First-principles data

crystal	space group	theory	VBM depth below vacuum [eV]
ZnSc4Hf(AsO4)6 (010)	Imm2, orthorhombic	r²SCAN	7.7